HP3-silicon(IV) sulfide by DD-r2SCANH -> calculated energy gap 4.73 eV
Ga2AlP2As (space group I-4m2) by SCAN -> calculated energy gap 1.77 eV
In<sub>2</sub>SSe<sub>2</sub> (space group Imm2, No. 44) by r2SCAN meta-GGA -> calculated energy gap 1.21 eV
In3AlN4 (space group Amm2) by r2SCAN meta-GGA -> calculated energy gap 0.53 eV
Sr<sub>3</sub>OSe<sub>2</sub> (space group P-3m1, No. 164) by DFT-LDA -> calculated energy gap 1.70 eV
t-elemental selenium by rVV10 (remark: doubtful: it relaxed to a cell whose proportions differ from the given one's by over 8%) -> calculated energy gap 0.56 eV; vs experiment: band gap 1.8 eV (298 K)
Al7P2As3Sb2 (space group R3m) by SCAN -> calculated energy gap 0.65 eV
InGaB<sub>2</sub>N<sub>4</sub> (space group I-42m, No. 121), 4.5 GPa by HSE06 hybrid DFT -> calculated energy gap 3.40 eV